Computed values

With r2SCAN with semicore states, we obtain for an O atom (bonded to 3 In at 2.01 to 2.11 Å) in amorphous InGaO_x (In/Ga = 3/1) (no defects, quench #2) (remark: such values missed their lab check; a learned potential made the glass; the sign means little, as η is near 1) a quadrupole coupling C_Q of ¹⁷O of 4.36 MHz. Calculations on a freestanding 0.37 nm (101) film of Mo2N in I41/amd (6 atomic layers, Mo termination top and bottom, bulk-truncated d_12 = 0.94 Å to the mixed Mo/N layer, 300 K, I ∥ [010]) with PBEsol on rescaled r2SCAN geometries (remark: not checked against measurements) yield a ballistic conductance per width (Fermi level shifted by -0.2 eV) of 4.30 G₀/nm, a ballistic conductance per width (Fermi level shifted by -0.1 eV) of 3.75 G₀/nm, a ballistic conductance per width (Fermi level shifted by +0.1 eV) of 2.59 G₀/nm and a ballistic conductance per width (Fermi level shifted by +0.2 eV) of 2.52 G₀/nm. Calculations on TiCl4 on bare beta-Ga2O3(010) (molecular adsorbate, areal density 0.73 nm⁻²) with RPA+rSE@PBEsol//r2SCAN+rVV10 (remark: not checked against measurements; partly dissociated, with a bond stretched by over 18%; the surface is metastable, as it has a lower form; a bond of the surface opens) yield an adsorption energy (negative if bound) of -3.50 eV. Calculations on a C atom (bonded to H and 2 C, and to 2 Mo of the surface) of intact adsorbed MgCp2 on Mo(110) slab with a p(2×1) array of O adatoms in threefold-coordinated hollows (½ monolayer) (adsorbate coverage of 0.89 per nm²) with r2SCAN ΔSCF on r2SCAN+rVV10 geometries (remark: its lab check passed, but had no case like this; partly dissociated, with a bond stretched by over 18%) yield a core-level C 1s binding energy (from the Fermi level, calibrated to one measured line) of 284.08 eV. Calculations on layered hexagonal AlN with buckling suppressed by constraint (wz (0001) in-plane lattice, ε_∥ = +2%) with HSE06 on r2SCAN+rVV10 geometries (remark: this method missed its lab check) yield a computed band gap of 4.93 eV. Calculations on one Ag atom adsorbed on Si(111) with each topmost Si atom capped by a single H with r2SCAN+rVV10 yield a distance to the nearest H atom (at the easiest hop's saddle) of 2.16 Å, a height above the clean surface's outermost atom (at the easiest hop's saddle) of 0.54 Å, a Bader charge (at the easiest hop's saddle) of 0.07 e and a magnitude of its Hirshfeld spin moment (at the easiest hop's saddle) of 0.54 μB. With rev-vdW-DF2, we obtain for SiH3* on W(110) a net Bader charge on the adsorbate of -0.51 e, a work function change on adsorption (one adsorbate per 1.14 nm²) of -0.14 eV and a highest harmonic wavenumber of the adsorbate of 2138 cm-1. With ωB97M-V//r2SCAN+rVV10, we obtain for EtSH adsorbed on a free monolayer of MoS2, with one top S in 16 missing (molecular adsorbate, areal density 0.72 nm⁻²) (remark: not checked against measurements) an adsorption energy (negative if bound) of -0.70 eV. With hybrid DFT (HSE06), we obtain for the polar Pca2₁ phase of ZrO2 with 3.12 cat.% Nb and N on 1.56% of anion sites (zero external stress, one Zr31NbO63N SQS supercell, one domain, index 1 for the long axis and 3 for the polar axis, pointing along P relative to fluorite) (remark: not checked against measurements) an elastic constant C44 of 89 GPa, an elastic constant C55 of 82 GPa and an elastic constant C66 of 120 GPa. With rev-vdW-DF2 on r2SCAN+rVV10 geometries, we obtain for the reaction Si-H + H2O → Si-OH + H2 of one molecule with one Si-H bond in a-Si:H with 10 at.% H (H12Si108 model) (at one 1.49 Å bond picked as typical, with the attacked Si bonded to H at 1.49, H at 1.49, Si at 2.30 and Si at 2.30 Å, and the leaving H to 1 Si) (remark: the same calculation in r2SCAN+rVV10 missed its lab check on reaction energies; a learned potential made the glass; some cells of the glass have a lower form) a reaction energy (from the free gas and the empty glass, with the by-product removed to the gas, negative if favourable) of -0.46 eV. Calculations on the reaction H* + H* → H2(g) (recombinative desorption) at the two atoms of one dimer (Ge-H and Ge-H) on H-covered Si0.75Ge0.25(001)-2×1, strained to the lattice of Si (−1.0%) (2.36 nm² cell) with transition-state theory on HSE06-D3(BJ)//r2SCAN+rVV10 (remark: r2SCAN+rVV10 missed its lab check on barriers; one random arrangement of the alloy) yield a log10 of the rate constant of crossing the barrier in s⁻¹ (400 °C) of -2.9, a log10 of the rate constant of crossing the barrier in s⁻¹ (600 °C) of 0.9, a log10 of the rate constant of crossing the barrier in s⁻¹ (800 °C) of 3.3 and a log10 of the rate constant of crossing the barrier in s⁻¹ (1000 °C) of 5.0. With B2GP-PLYP-D3(BJ)//ωB97X-D3(BJ), we obtain for the gas-phase ion-pair formation e⁻ + HfCl2(NEt2) → HfCl2⁻ + NEt2⁺ (rearranged) + e⁻ (remark: not checked against measurements) a thermochemical threshold energy at 0 K of 7.92 eV. With RPBE-D3(0) on r2SCAN+rVV10 geometries, we obtain for one He atom on free-standing monolayer 1H-WS2 with two S vacancies, one in each face and as close as they can be (remark: r2SCAN+rVV10 missed its lab check on the few such cases measured) an adsorption energy (in its physisorption well, negative if bound) of -0.040 eV. With DFT (r2SCAN), we obtain for rhenium on the gallium site in InGaZnO4 in P2/m (Ga and Zn ordered in rows, charge +4, atom: O with 1 Re at 1.76 Å and 2 Zn at 2.17 Å, 1.8 Å from the defect) a Bader charge of O (ground state) of -0.96 e. Calculations on the aqueous cleavage of the Si-Si bond of Si(SiH3)2(OH)-SiH3 (a cluster model of silicon) by HF (2 further explicit waters, etchant at 1 mol/L, associative path) with ωB97M-V/SMD//B3LYP-D4 (remark: this method missed its lab check; the change with temperature is unreliable) yield a Gibbs energy barrier at 80 °C (largest rise from the reactants or any minimum reached first) of 116.0 kJ/mol and a log10 of the Eyring rate per bond in s⁻¹ (80 °C, 1 mol/L of etchant) of -4.3. Calculations on WCl5 adsorbed on a full inhibitor layer of acetic acid (bound by AcOH + OH* → C2H3O2* + H2O; 5.4 per nm²) on a-Al2O3 with a surface OH coverage of 7.2 per nm² (1.11 nm² slab cell, gas phase at 10 Pa) with transition-state theory on HSE06-D3(BJ)//r2SCAN+rVV10 (remark: not checked against measurements; one patch of a glass that a learned potential made; the reference layer relaxed to a lower form; the slab has a lower form; with estimated vibrations) yield a log10 of the equilibrium fractional coverage by the intact molecule, ignoring reactions (400 °C) of -4.6. Calculations on silicon on the phosphorus site in InP ([defect] = 1×10²⁰ cm⁻³, q = -1, ignoring scattering from mobile carriers) with PBEsol (partly with r2SCAN force constants) + T-matrix and Boltzmann transport (remark: the same calculation in r2SCAN missed its lab check on dopants that give free carriers; the defect's scattering is probably a little low; the change in the bonds probably reaches beyond the atoms calculated) yield a mean phonon-defect scattering rate (0.5 THz) of 0.0077 ns⁻¹, a mean phonon-defect scattering rate (1 THz) of 0.22 ns⁻¹, a mean phonon-defect scattering rate (1.5 THz) of 7.7 ns⁻¹, a mean phonon-defect scattering rate (2 THz) of 23 ns⁻¹ and a mean phonon-defect scattering rate (3 THz) of 1.1 ns⁻¹. Calculations on the etch step (*O)2Si(OH)2 + HF(g) → (*O)SiF(OH)2 + *OH (HF breaking the Si-O back bond, with a neighbouring group of the surface as the proton's relay) on α-quartz SiO2(0001) with a geminal silanol density of 9.7 × 10^14 OH/cm² (lateral cell area of 1.44 nm²) with ωB97M-V//r2SCAN+rVV10 (remark: not checked against measurements) yield an adsorption energy before reaction (negative if bound) of -0.46 eV, a reaction energy (from the separated reactants to the product) of 0.51 eV and a reaction energy (from the separated reactants to the product, at the best site found) of -0.21 eV. Calculations on Y-doped t-HfO2 (P42/nmc, 12.5% cation substitution, 3.12% of O sites vacant for charge compensation, dopants filling successive cation planes normal to the polar-phase c axis) (variable-cell relaxation to zero stress, Hf28Y4O62 supercell) with DFT (PBEsol) (remark: not checked against measurements; the tetragonal cell is distorted, and is tetragonal only on average) yield a mean optical permittivity of 5.00. Calculations on adsorbed CH3I on Al/Co-terminated CoAl(110) with detailed balance with unit sticking on RPBE//rev-vdW-DF2 (remark: the same calculation in rev-vdW-DF2 missed its lab check on binding energies) yield a log10 of the desorption rate constant in s⁻¹ (200 °C) of 12.9, a log10 of the desorption rate constant in s⁻¹ (300 °C) of 13.3 and a log10 of the desorption rate constant in s⁻¹ (400 °C) of 13.5. With vdW-DF2, we obtain for AlCl3 adsorbed on Cu(100), with half a layer of Cl in fourfold hollows (c(2×2)) (molecular adsorbate, areal density 0.99 nm⁻²) (remark: not checked against measurements; may include a relaxation of the slab itself) an adsorption energy (against half a free Al2Cl6 molecule) of -0.08 eV. Calculations on Al(C2H5)(EtCp) adsorbed on Al/Ir-terminated IrAl(110) with rev-vdW-DF2 yield a shortest bond from adsorbate Al to surface Ir of 2.53 Å, a shortest bond from adsorbate Al to surface Al of 2.56 Å, a shortest bond from adsorbate C to surface Ir of 2.22 Å, a shortest bond from adsorbate C to surface Al of 2.24 Å, a longest Al-C bond length within the adsorbate of 2.27 Å and a longest C-C bond length within the adsorbate of 1.54 Å. With DFT (r2SCAN), we obtain for the coherent twin interface on the (10-11) plane in Os in P63/mmc (remark: rough) an expansion normal to the fault of 0.06 Å. With DFT (r2SCAN), we obtain for an O atom (bonded to 2 Ga and 1 Zn; 2.69 Å from the defect) at an O vacancy (charge +2; the missing O was bonded to 3 Ga; nearest metals Ga at 1.9 Å, Ga at 1.9 Å, Ga at 2.4 Å, Zn at 2.7 Å and Zn at 3.1 Å) in amorphous In-Ga-Zn oxide (In:Ga:Zn = 1:3:2) (remark: such values missed their lab check; a learned potential made the glass) a quadrupole coupling C_Q of ¹⁷O of 6.15 MHz and a field-gradient asymmetry η of 0.76. Calculations on copper on the titanium site in rutile TiO2 (charge 0, spin 3/2, about C1 symmetry, nucleus: Ti with 6 O at 1.81 to 2.14 Å, 3.06 Å from the atom with the most spin) with hybrid DFT (HSE06) (remark: not checked against measurements; a lower, rearranged state exists; the sign means little, as η is near 1) yield a quadrupole coupling eQVzz/h of ⁴⁷Ti of -22.6 MHz and a field-gradient asymmetry η of 0.94. With r2SCAN ΔSCF on r2SCAN+rVV10 geometries, we obtain for an I atom (bonded to Ge of the surface) of reacted SiH2I2 (split into H2ISi (on Ge) and I (on Ge)) on bare Ge(100) slab with p(2×2) dimer buckling (adsorbate coverage of 0.78 per nm²) (remark: not checked against measurements; other products may be lower) a core-level I 3d5/2 binding-energy shift (relative to I bonded to Si in gaseous SiH2I2) of -2.58 eV, an initial-state part of the I 3d5/2 shift (relative to I bonded to Si in gaseous SiH2I2) of -0.40 eV and a final-state (screening) part of the I 3d5/2 shift (relative to I bonded to Si in gaseous SiH2I2) of -2.18 eV. With B2GP-PLYP-D3(BJ)//ωB97X-D3(BJ), we obtain for the gas-phase electron-impact dissociative ionization PH2(SiH3) + e⁻ → PH(SiH3)⁺ (rearranged) + H + 2e⁻ (remark: not checked against measurements) a thermochemical threshold energy at 0 K of 11.03 eV. With r2SCAN + Boltzmann transport with a constant mean free path, we obtain for ZrNbP in Pnma (r2SCAN-optimized geometry with lattice parameters b < a < c) (remark: this method missed its lab check; the bands' parts of the mean Hall coefficient nearly cancel, so unequal scattering could change even its sign) an ordinary weak-field Hall coefficient at 295 K (negative if electron-like) (field along a) of -3.10 ×10⁻¹⁰ m³/C, an ordinary weak-field Hall coefficient at 295 K (negative if electron-like) (field along b) of -2.30 ×10⁻¹⁰ m³/C, an ordinary weak-field Hall coefficient at 295 K (negative if electron-like) (field along c) of -6.99 ×10⁻¹⁰ m³/C and an ordinary weak-field Hall coefficient at 295 K (negative if electron-like) (averaged over directions) of -4.13 ×10⁻¹⁰ m³/C. With transition-state theory on HSE06-D3(BJ)//r2SCAN+rVV10, we obtain for the reaction [C4H11N]* + HfCl4 → [C4H11N]·HfCl4 at a full inhibitor layer of butylamine (bound by BuNH2 → C4H11N*; 1.7 per nm²), less one molecule per cell, on NH2/NH-terminated amorphous Si3N4 (4.3 NH2/nm², 4.3 NH/nm²) (1.16 nm² slab cell, gas phase at 10 Pa) (remark: not checked against measurements; its edge-sharing tetrahedra may be unusually reactive; one patch of a glass that a learned potential made; the reference layer relaxed to a lower form; the slab has a lower form; with estimated vibrations) a log10 of the net rate per site in s⁻¹, ignoring competing reactions (150 °C) of -23.5, a log10 of the net rate per site in s⁻¹, ignoring competing reactions (250 °C) of -15.0 and a log10 of the net rate per site in s⁻¹, ignoring competing reactions (350 °C) of -9.2. With r2SCAN-D4//PBE0-D3(BJ), we obtain for the gas-phase reaction SiBr2I2 → SiBr2I + I a reaction enthalpy at 298 K of 262.7 kJ/mol. With DFT (PBEsol), we obtain for Pt5CdP in P4/mmm (r2SCAN structure) a ballistic conductance per area (across the (001) plane) of 0.465 ×10¹⁵ S/m², a ballistic conductance per area (across the (100) plane) of 0.476 ×10¹⁵ S/m², a ballistic conductance per area (across the (110) plane) of 0.476 ×10¹⁵ S/m², a ballistic conductance per area (across the (101) plane) of 0.492 ×10¹⁵ S/m² and a ballistic conductance per area (across the (111) plane) of 0.492 ×10¹⁵ S/m². With DFT (PBEsol), we obtain for Cu diffusion in the Σ9 symmetric tilt grain boundary of fcc Au with (221) boundary plane and [1-10] tilt axis (remark: the same calculation in r2SCAN missed its lab check) an activation energy including any defect formation (along [1-10]) of 0.73 eV and an activation energy including any defect formation (along [11-4]) of 1.17 eV.